a free-standing (111) film of 5 cation layers cut from polar orthorhombic (Pca21) ZrO2, polar axis c, with 4 × (O replaced by NH) on each face per 46 Å² cell | r2SCAN+rVV10 (remark: not checked against measurements) | mean cation–O bond length for 4-coordinate O on the negatively polarized surface 2.17 angstrom | mean Bader charge q_B of oxygen with 4 cation neighbours at the negatively polarised face -1.35 e
free-standing (111) slab of polar orthorhombic (Pca21) HfO2 with 5 cation layers, polar direction c, 45 Å² surface cell with 1 F⁻ attached to the positive face and 1 O exchanged for F on the negative face | r2SCAN+rVV10 (remark: not checked against measurements) | mean cation–O bond length for 4-coordinate O on the negatively polarized surface 2.17 angstrom | mean Bader charge q_B of oxygen with 4 cation neighbours at the negatively polarised face -1.33 e